First-principles data

| Compound | Symmetry | Case | Functional | Remark | Result | lab value |
|---|---|---|---|---|---|---|
| In2Nb4N3 | R-3m | - | r2SCAN | - | total magnetic moment per atom 0.00 μ_B/atom | - |
| trigonal SnHfB | P-3m1 | - | r2SCAN | - | calculated density 10.45 g/cm3; energy above the convex hull of competing phases 112 meV atom⁻¹; E_coh 5.83 eV/atom; D(EF) 0.27 per eV per atom | - |
| triclinic Zr20GaZn18N40 | P1 | - | r2SCAN | - | heat of formation -1.11 eV/atom | - |
| AgMoO3 | Pm-3m | - | r2SCAN | - | calculated density 7.12 g/cm3; energy above the convex hull of competing phases 145 meV atom⁻¹; E_coh 4.91 eV/atom; D(EF) 0.23 per eV per atom | - |
| Ta6Au3N2 | C2/m | - | r2SCAN | - | calculated density 16.70 g/cm3; energy above the convex hull of competing phases 66 meV atom⁻¹; E_coh 6.70 eV/atom; D(EF) 0.59 per eV per atom | - |
| tetragonal ScCsTe4 | P4/nbm | elements: metals | r2SCAN+rVV10 | another defect is cheaper | minimum swap energy ΔE_swap over pairs of unlike atoms 2.76 eV | - |
| perovskite RhCaO3 | Pnma | - | r2SCAN | - | heat of formation -1.89 eV/atom | - |
| molybdic oxide-II | P21/m | (001) facet | r2SCAN+U | - | IP 8.85 eV | MoO3 (Pnma): ionisation energy 9.5 eV |
| cubic GaPtHfLi | F-43m | - | r2SCAN+rVV10 | - | calculated density 12.24 g/cm3; energy above the convex hull of competing phases -70 meV atom⁻¹; E_coh 5.25 eV/atom | - |
| monoclinic Pb8Li6NaCl24 | C2 | (10-1) facet | r2SCAN | perhaps lowered by a distortion | surface formation energy 0.16 J m-2 | - |
| orthorhombic Ca2OSe | Pmmm | - | HSEsol | - | calculated minimum direct energy gap 2.81 eV; bandgap calculated with spin–orbit coupling (SOC) 2.77 eV; calculated density 3.64 g/cm3; energy above the convex hull of competing phases 59 meV atom⁻¹ | - |
| monoclinic InNi2Li2O5 | C2/m | - | r2SCAN | - | calculated bandgap 0.00 eV | - |
| Na3Bi3Se4S2 | P-3m1 | - | DD-r2SCANH with spin-orbit coupling | - | difference between the lowest direct and fundamental band gaps (E_dir − Eg) in DD-r2SCANH 0.15 eV | - |
| rhombohedral KScC2O6 | R-3 | boron substitutional on carbon | derived from HSE06, and from the study of a defect (r2SCAN, against HSE06's band edges, with one trapped carrier's self-interaction removed) | - | ΔE between dopant acceptor level EA and nearest band edge 2.11 eV | - |
| tetragonal MgCs2Cl4 | I4/mmm | - | r2SCAN | - | bulk modulus 21 GPa | - |
| Cr4GaB4 | P-4m2 | - | r2SCAN | - | average volume per atom 8.9 Å³ per atom | - |
| tetragonal Ni5B3 | I4/mcm | (101) facet, no spin | r2SCAN | - | surface formation energy 2.33 J m-2 | - |
| rhombohedral Ru4PoTe7 | R3 | - | the study of doping limits (r2SCAN+rVV10, against HSE06's band edges) | - | Fermi-level limit for hole doping, measured upward from the top of the valence band -0.20 eV; n-type Fermi-level pinning position below the conduction band edge -1.45 eV | - |
| tetragonal Zr2Ge | I4/mcm | (110) facet | r2SCAN | - | surface formation energy 2.25 J m-2 | - |
| triclinic RuLi4H4F | P-1 | - | r2SCAN+rVV10 | - | largest atom-resolved magnetic moment 0.44 μ_B; Js 0.00 T; magnetic energy difference ΔE = E_other − EFM (lowest-energy other order) -4.1 meV per magnetic atom | - |
| tetragonal SnAl2Zr | I4/mmm | - | r2SCAN | - | calculated density 5.72 g/cm3; energy above the convex hull of competing phases 115 meV atom⁻¹; E_coh 4.38 eV/atom; D(EF) 0.32 per eV per atom | - |
| trigonal Dy2O4 | P-3m1 | - | HSE06 | 4f levels left out | calculated bandgap 4.74 eV | - |
| rhombohedral ZrCsTe2 | R-3m | - | r2SCAN+rVV10 | - | weighted surface energy γ̄ (Wulff shape) 0.38 J m-2; relative area of the most exposed facet family in the Wulff construction 36 %; Wulff shape flatness 1; elongation of the equilibrium crystal habit 1.28; sphericity of the equilibrium crystal shape 0.93; E_form (5 nm NP) -1.062 eV/atom | - |
| DyCoSn | Pnma | - | r2SCAN | - | calculated density 9.03 g/cm3; energy above the convex hull of competing phases 51 meV atom⁻¹; D(EF) 0.51 per eV per atom | - |
| orthorhombic indium(I) chloride | Cmcm | hydrogen at an interstitial site | the study of a defect (r2SCAN+rVV10, against HSE06's band edges) | - | energy of formation of the defect with the Fermi energy at the gap centre, in the growth limit that favours it 1.38 eV | - |
| tetragonal Be12Mo | I4/mmm | - | r2SCAN | - | average volume per atom 8.4 Å³ per atom | - |
| cubic RhNi3 | Pm-3m | - | r2SCAN | - | shear modulus of elasticity 103 GPa; tensile modulus 267 GPa | - |
| tetragonal ZnHgSi2As4 | I-4 | neutral vacancy on the zinc sublattice, Zn-rich | r2SCAN | - | formation energy E_f 2.28 eV | - |
| ScHfB3 | Cmcm | (001) surface | r2SCAN | - | surface formation energy 3.07 J m-2 | - |
| LaYbAsTe | P4/mmm | - | r2SCAN+rVV10 | - | bulk modulus 58 GPa | - |
| perovskite BiSrO3 | - | neutral vacancy on the bismuth sublattice | r2SCAN | - | total magnetic moment change ΔM upon vacancy formation 0.00 μ_B | - |
| orthorhombic ordered In0.3Al0.7Sb | C222 | (061) facet | r2SCAN+rVV10 | - | surface formation energy 0.75 J m-2 | - |